tetragonal-phase (P4mm) BaTiO3(001) with SrO-terminated SrIrO3(001) top and bottom contacts shorted together, 17 cation planes thick, ending in TiO2, cubic perovskite SrIrO3 strained to fit the film, abrupt single-domain model, planes counted from the interface that the polarization points away from
functional: r²SCAN+rVV10
remark: not checked against measurements
layer-resolved out-of-plane cation–anion polar shift (cation layer 13): 0.10 Å
layer-resolved out-of-plane cation–anion polar shift (cation layer 14): 0.08 Å
layer-resolved out-of-plane cation–anion polar shift (cation layer 15): 0.10 Å
layer-resolved out-of-plane cation–anion polar shift (cation layer 16): 0.09 Å
layer-resolved out-of-plane cation–anion polar shift (cation layer 17): 0.08 Å

a shorted capacitor of tetragonal (P4mm) BaTiO3 (001) between Cr(001) electrodes, 17 cation planes thick, ending in TiO2, bcc Cr strained to fit the film, abrupt single-domain model, planes counted from the interface that the polarization points away from
functional: r²SCAN+rVV10
remark: not checked against measurements
layer-resolved out-of-plane cation–anion polar shift (cation layer 13): 0.10 Å
layer-resolved out-of-plane cation–anion polar shift (cation layer 14): 0.08 Å
layer-resolved out-of-plane cation–anion polar shift (cation layer 15): 0.09 Å
layer-resolved out-of-plane cation–anion polar shift (cation layer 16): 0.07 Å
layer-resolved out-of-plane cation–anion polar shift (cation layer 17): 0.06 Å

metal–ferroelectric–metal stack (P4mm PbTiO3 (001) film, NiAl (001) electrodes with Ni termination, short-circuited), abrupt interfaces, CsCl-type NiAl strained to match a single-domain, PbO-terminated film of 17 cation planes, numbered from the film face carrying negative bound charge
functional: r²SCAN+rVV10
remark: not checked against measurements
layer-resolved out-of-plane cation–anion polar shift (cation layer 13): 0.41 Å
layer-resolved out-of-plane cation–anion polar shift (cation layer 14): 0.31 Å
layer-resolved out-of-plane cation–anion polar shift (cation layer 15): 0.42 Å
layer-resolved out-of-plane cation–anion polar shift (cation layer 16): 0.32 Å
layer-resolved out-of-plane cation–anion polar shift (cation layer 17): 0.38 Å

metal–ferroelectric–metal stack (P4mm BaTiO3 (001) film, CoAl (001) electrodes with Co termination, short-circuited), abrupt interfaces, CsCl-type CoAl strained to match a single-domain, BaO-terminated film of 17 cation planes, numbered from the film face carrying negative bound charge
functional: r²SCAN+rVV10
remark: not checked against measurements
layer-resolved out-of-plane cation–anion polar shift (cation layer 13): 0.08 Å
layer-resolved out-of-plane cation–anion polar shift (cation layer 14): 0.10 Å
layer-resolved out-of-plane cation–anion polar shift (cation layer 15): 0.07 Å
layer-resolved out-of-plane cation–anion polar shift (cation layer 16): 0.12 Å
layer-resolved out-of-plane cation–anion polar shift (cation layer 17): -0.07 Å

a shorted capacitor of tetragonal (P4mm) BaTiO3 (001) between SrO-ended SrRuO3(001) electrodes, 17 cation planes thick, ending in TiO2, at -1% biaxial strain, cubic perovskite SrRuO3 strained to fit the film, abrupt single-domain model, planes counted from the interface that the polarization points away from
functional: r²SCAN+rVV10
remark: not checked against measurements
layer-resolved out-of-plane cation–anion polar shift (cation layer 13): 0.12 Å
layer-resolved out-of-plane cation–anion polar shift (cation layer 14): 0.10 Å
layer-resolved out-of-plane cation–anion polar shift (cation layer 15): 0.12 Å
layer-resolved out-of-plane cation–anion polar shift (cation layer 16): 0.10 Å
layer-resolved out-of-plane cation–anion polar shift (cation layer 17): 0.08 Å

a shorted capacitor of tetragonal (P4mm) PbTiO3 (001) between Pt(001) electrodes, 17 cation planes thick, ending in PbO, fcc Pt strained to fit the film, abrupt single-domain model, planes counted from the interface that the polarization points away from
functional: r²SCAN+rVV10
remark: not checked against measurements
layer-resolved out-of-plane cation–anion polar shift (cation layer 13): 0.45 Å
layer-resolved out-of-plane cation–anion polar shift (cation layer 14): 0.33 Å
layer-resolved out-of-plane cation–anion polar shift (cation layer 15): 0.46 Å
layer-resolved out-of-plane cation–anion polar shift (cation layer 16): 0.33 Å
layer-resolved out-of-plane cation–anion polar shift (cation layer 17): 0.47 Å

short-circuited Ag/PbTiO3/Ag heterostructure (tetragonal P4mm film, all layers (001)-oriented), 17 cation planes thick, ending in PbO, fcc Ag strained to fit the film, abrupt single-domain model, planes counted from the interface that the polarization points away from
functional: r²SCAN+rVV10
remark: not checked against measurements; the electrode is strained by up to 5.0%
layer-resolved out-of-plane cation–anion polar shift (cation layer 13): 0.28 Å
layer-resolved out-of-plane cation–anion polar shift (cation layer 14): 0.23 Å
layer-resolved out-of-plane cation–anion polar shift (cation layer 15): 0.28 Å
layer-resolved out-of-plane cation–anion polar shift (cation layer 16): 0.23 Å
layer-resolved out-of-plane cation–anion polar shift (cation layer 17): 0.27 Å

tetragonal-phase (P4mm) KNbO3(001) with VO2-terminated SrVO3(001) top and bottom contacts shorted together, 17 cation planes thick, ending in KO, cubic perovskite SrVO3 strained to fit the film, abrupt single-domain model, planes counted from the interface that the polarization points away from
functional: r²SCAN+rVV10
remark: not checked against measurements
layer-resolved out-of-plane cation–anion polar shift (cation layer 13): 0.10 Å
layer-resolved out-of-plane cation–anion polar shift (cation layer 14): 0.15 Å
layer-resolved out-of-plane cation–anion polar shift (cation layer 15): 0.09 Å
layer-resolved out-of-plane cation–anion polar shift (cation layer 16): 0.13 Å
layer-resolved out-of-plane cation–anion polar shift (cation layer 17): 0.07 Å

tetragonal-phase (P4mm) PbTiO3(001) with RuO2-terminated SrRuO3(001) top and bottom contacts shorted together, ferroelectric thickness 17 cation layers, PbO terminal planes, -1% strain along both in-plane axes, cubic perovskite SrRuO3 contacts strained to match the film, abrupt interfaces, one domain, first layer next to the electrode that P points away from
functional: r²SCAN+rVV10
remark: not checked against measurements
layer-resolved out-of-plane cation–anion polar shift (cation layer 13): 0.38 Å
layer-resolved out-of-plane cation–anion polar shift (cation layer 14): 0.31 Å
layer-resolved out-of-plane cation–anion polar shift (cation layer 15): 0.38 Å
layer-resolved out-of-plane cation–anion polar shift (cation layer 16): 0.30 Å
layer-resolved out-of-plane cation–anion polar shift (cation layer 17): 0.37 Å

a shorted capacitor of tetragonal (P4mm) KNbO3 (001) between Rh-ended RhAl(001) electrodes, 17 cation planes thick, ending in KO, CsCl-type RhAl strained to fit the film, abrupt single-domain model, planes counted from the interface that the polarization points away from
functional: r²SCAN+rVV10
remark: not checked against measurements; the electrode is strained by up to 5.6%
layer-resolved out-of-plane cation–anion polar shift (cation layer 13): 0.06 Å
layer-resolved out-of-plane cation–anion polar shift (cation layer 14): 0.11 Å
layer-resolved out-of-plane cation–anion polar shift (cation layer 15): 0.04 Å
layer-resolved out-of-plane cation–anion polar shift (cation layer 16): 0.13 Å
layer-resolved out-of-plane cation–anion polar shift (cation layer 17): -0.23 Å

short-circuited Rh/KNbO3/Rh heterostructure (tetragonal P4mm film, all layers (001)-oriented), 17 cation planes thick, ending in KO, fcc Rh strained to fit the film, abrupt single-domain model, planes counted from the interface that the polarization points away from
functional: r²SCAN+rVV10
remark: not checked against measurements
layer-resolved out-of-plane cation–anion polar shift (cation layer 13): 0.08 Å
layer-resolved out-of-plane cation–anion polar shift (cation layer 14): 0.13 Å
layer-resolved out-of-plane cation–anion polar shift (cation layer 15): 0.06 Å
layer-resolved out-of-plane cation–anion polar shift (cation layer 16): 0.16 Å
layer-resolved out-of-plane cation–anion polar shift (cation layer 17): -0.22 Å